First-principles data

amorphous InGaO_x (In/Ga = 3/1), O atom (bonded to 3 In and 1 Ga; 3.67 Å from the defect) at interstitial H (charge -1; as a hydroxyl; nearest metals In at 2.6 Å, In at 2.7 Å, In at 2.8 Å, In at 2.9 Å and In at 3.1 Å) by HSE06 on r²SCAN geometries (remark: such values missed their lab check; a learned potential made the glass; it may ionize in a larger cell; metals trap two of the electrons, and in HSE06 such forms are almost never as stable as charge +1) -> nuclear quadrupole coupling constant C_Q of ¹⁷O 3.52 MHz
amorphous HfO₂ film surface with an areal OH density of 6.7/nm², reaction O-[C3H9Si]* + Hf(NMe2)4 → O-Hf(NMe2)3* + [C3H9Si]NMe2 (Hf(NMe2)4 = tetrakis(dimethylamido)hafnium) at a full inhibitor layer of hexamethyldisilazane (bound by SiMe3(NHSiMe3) + H* → SiC3H9* + SiC3H11N; 2.5 per nm²), less one molecule per cell,, 1.19 nm² surface unit cell by optB88-vdW//r²SCAN+rVV10 (remark: not checked against measurements; from a constrained structure, not a true saddle; one patch of a glass that a learned potential made; other bonds change too) -> apparent activation energy relative to the separated reactants -0.37 eV, energy barrier with respect to the adsorbed state 0.96 eV
amorphous Al₂O₃ film surface with an areal OH density of 7.2/nm², reaction C3H7Cl2OSi* + H* → C3H8Cl2OSi at a full inhibitor layer of trichloro(propyl)silane (bound by Si(nPr)Cl3 + H* → SiC3H7Cl2* + HCl; 2.7 per nm²), 1.11 nm² surface unit cell by rev-vdW-DF2//r²SCAN+rVV10 (remark: r2SCAN+rVV10 missed its lab check on layers' densities and losses; one patch of a glass that a learned potential made; the slab has a lower form) -> activation energy barrier 0.67 eV, reaction energy to the adsorbed products 0.65 eV, E_rxn, separated final state 1.55 eV, by-product desorption energy 0.90 eV
the gas-phase dissociative ionization e⁻ + CHF2Cl → CF2Cl⁺ + H + 2 e⁻ by r²SCAN-D4//ωB97X-D3(BJ) -> thermochemical reaction threshold ΔE(0 K) 12.62 eV
Si₄O₅N₂ (amorphous), reaction Si-O + HF → Si-F + H-O of one molecule with one Si-O bond, site selected for a low-energy activated complex, Si–O distance 1.64 Å, first shell of 3 O and 1 N for the attacked Si and 2 Si for the leaving O, Si–O–Si = 125° by r²SCAN+rVV10 (remark: a learned potential made the glass; the attacked bond doesn't fully break) -> ΔZPE‡ relative to the separated gas molecule and glass host -0.02 eV, ΔE_ZPE for the reaction (starting from the free gas and the empty glass) 0.11 eV
elementary step Al(CH₃)₃Br* + TiBr₃* → Al(CH₃)₂Br* + Ti(CH₃)Br₃* on Al-terminated Al₃Ti(110) by harmonic transition-state theory on RPBE//rev-vdW-DF2 (remark: the program warned about an electronic state; close to its periodic image, so may depend on the cell's size; the saddle is only one stage's, and another may be higher; DFT didn't follow the whole path) -> 200 °C forward rate constant per site at unit coverages, log10(k/s⁻¹) 6.9, 300 °C forward rate constant per site at unit coverages, log10(k/s⁻¹) 7.7, 400 °C forward rate constant per site at unit coverages, log10(k/s⁻¹) 8.2
the gas-phase reaction WOI3 → WOI2 + I by ωB97M(2)//PBE0-D3(BJ) (remark: not checked against measurements) -> enthalpy of reaction at 298 K 250.0 kJ/mol
TiO₂ in the rutile structure with Zn on 1 of the Ti sites and 1 O site left vacant in 8 formula units, lowest-energy configuration found, relaxed to zero stress, space group Cm, parent rutile axes with a ≤ b by PBEsol (remark: not checked against measurements; undoped rutile TiO2 comes out much too soft; includes local shifts around the defects) -> average polar shift of Ti in the a direction 0.001 Å, mean Ti polar displacement along the b axis 0.001 Å, c component of the average Ti polar displacement 0.110 Å
vacancy-compensated Ba-doped Pca2₁ ZrO₂, Ba on 3.12% of cation sites and vacancies on 1.56% of O sites, σ = 0, Zr₃₁BaO₆₃ SQS (one configuration), monodomain, direction 1 = longest axis, direction 3 = +P defined from the fluorite structure by PBEsol (remark: not checked against measurements) -> piezoelectric coefficient e33 -1.53 C m⁻², piezoelectric coefficient e31 -1.53 C m⁻², piezoelectric coefficient e32 -1.95 C m⁻², piezoelectric coefficient e15 -0.26 C m⁻², piezoelectric coefficient e24 0.69 C m⁻²
decomposition of adsorbed Al(N(CH₃)₂)F to adsorbed AlF and N(CH₃)₂ on the Al/Ni termination of NiAl(110) by rev-vdW-DF2 -> Al-N bond length in the transition state (breaking bond) 2.85 Å, TS imaginary mode frequency with a frozen slab (absolute value) 131 1/cm, transition-state net Bader charge of the adsorbate 0.04 e, zero-point energy correction to the forward activation energy -0.04 eV
a-In₂O₃, In atom (bonded to 4 O; 3.99 Å from the defect) at an O vacancy holding one H (charge +1; as H on metal; the missing O was bonded to 4 In; nearest metals In at 1.9 Å, In at 2.2 Å, In at 2.3 Å, In at 2.5 Å and In at 3.7 Å) by HSE06 on r²SCAN geometries (remark: such values missed their lab check, which had only other elements; a learned potential made the glass) -> ¹¹⁵In nuclear quadrupole coupling constant (C_Q) 108 MHz
the reaction CH3I* → CH3* + I* on Mo(111) by optB88-vdW//rev-vdW-DF2 (remark: the same calculation in rev-vdW-DF2 missed its lab check) -> activation barrier relative to the adsorbed reactant 0.07 eV, apparent activation energy relative to the gas-phase reactant -1.05 eV
bare NiSi(010), in the setting Pnma, whose b is the shortest axis, O atom (bonded to Ru, and to Ni of the surface) of intact adsorbed RuO4, coverage 0.89 per nm² by r²SCAN on r²SCAN+rVV10 geometries (remark: the thin slab distorts; the surface is metastable, as it has a lower form; partly dissociated, with a bond stretched by over 18%; at best metastable, as a reacted form is lower) -> Bader charge on O in the ground state -0.73 e, Bader atomic charge q(O) in the core-hole final state, hole charge counted -0.60 e, local spin moment ms(O) in the ground state -0.14 Bohr magnetons, local spin magnetic moment on O in the core-hole state -0.10 Bohr magnetons, ΔN_Bader of the adsorbate (core-hole state minus ground state, overestimates charge transfer) 0.91
Al(C2H5)2F adsorbed on Al-terminated γ-TiAl(110) by rev-vdW-DF2 -> length of the Al–F bond in the adsorbed state 1.88 Å
wurtzite Al₀.₆₇Sc₀.₃₃N in which Si replaces 4.17% of the cations and C replaces 4.17% of the anions, 0 GPa, Al₃₀Sc₁₆Si₂C₂N₄₆ quasirandom supercell, single configuration by r²SCAN+rVV10 -> calculated density 3.393 g/cc, effective polar phonon frequency perpendicular to c 614 1/cm, c-axis effective polar phonon wavenumber 483 1/cm
the gas-phase reaction MoO2Br2 + SiH(OSiH3)3 → MoH(O)(OSi(OSiH3)3)Br2, second reactant: a molecular model of a hydride; surface modeled: silica by PBE0-D3(BJ)//ωB97X-D3(BJ) (remark: not checked against measurements) -> ΔH_rxn at 298 K -91.5 kJ/mol
C [Fd-3m], Ru on C's site, net spin 1 μB at charge +1 and 0 μB at charge 0 by HSE06 (remark: such values missed their lab check) -> PL FWHM (0 K, electron capture, initial charge +1) 0.19 eV
amorphous SiO₂ surface model (OH coverage = 4.1 nm⁻²), band of the bend of OH bonded to Si (the 4th highest in wavenumber of 4 such; 4 modes per cell) at the reacting site before the step O-H* + HfCl4 → O-HfCl3* + HCl, 1.5 nm² supercell by r²SCAN+rVV10 (remark: such values missed their lab check in r2SCAN+rVV10; one small patch, and a learned potential made the glass) -> intensity-weighted ⟨ν̃_harm⟩ 875 1/cm, ν̃_harm with H replaced by ²H 701 1/cm
Si(100)-(2×1) with one OH and one H coadsorbed on each dimer in a non-alternating arrangement along the row, O atom (in a molecule with no bond to the surface; bonded to H and C; donating an H bond to O) of intact adsorbed HCOOH, coverage = 0.85/nm2 by PBEsol ΔSCF on r²SCAN+rVV10 geometries (remark: at best metastable, as a reacted form is lower; less sure, as electrons probably drifted into a level that the hole pulls down) -> O 1s core-electron binding energy (CEBE) from the adsorbate-free substrate's vacuum level on a scale anchored to one measured line 538.28 eV
4H-carborundum [P6₃mc], vacant Si site, 4H polytype, charge -3, spin 1/2, on the quasi-cubic site of Si, about Cs symmetry, nucleus: C with 4 Si at 1.87 to 1.91 Å, 3.15 Å from the atom with the most spin by HSE06 -> atomic spin population (Voronoi partitioning) 0.018 electrons, integrated p spin density inside the atomic PAW sphere 0.012 electrons
one added water molecule (whole or as two hydroxyls) in amorphous InGaZnO4 of low density (5.53 g/cm³), at a site beside a void where it rests at charge 0 as two hydroxyls, with O bonded to Ga at 1.97 Å, In at 2.15 Å, and O bonded to Ga at 1.93 Å, In at 2.16 Å by HSE06 (relaxed in HSE06) (remark: a learned potential made the glass; not checked against measurements, and a related check on crystals missed; one site in one model) -> energy difference ΔE (two hydroxyls minus intact molecule) -0.02 eV
vacancy-compensated Sm-doped Pca2₁ HfO₂, Sm on 18.8% of cation sites and vacancies on 4.69% of O sites, 0 GPa, Hf₂₆Sm₆O₆₁ quasirandom supercell, single configuration by r2SCAN (remark: not checked against measurements; the polar phase is strongly distorted) -> orientationally averaged ε∞ 4.57
GeSi3 [P-4m2], Fe on Si's site, an ordered alloy, on the 2g site with 2 Si + 2 Ge neighbours at a mean 2.38 Å by r²SCAN with HSE06 band edges (remark: less sure for a partly filled d or f shell; this method missed its lab check) -> acceptor ionization energy (0/-1) 0.52 eV, (0/-1) level's depth below the conduction band minimum 0.41 eV
zinc-blende GaP [F-43m], interstitial H, in the lowest form on its migration path by PBEsol (remark: not checked against measurements) -> relaxation volume for q = -1, EF at the VBM 1.2 Å³, relaxation volume at charge -1, Fermi level at the bottom of the conduction band 4.6 Å³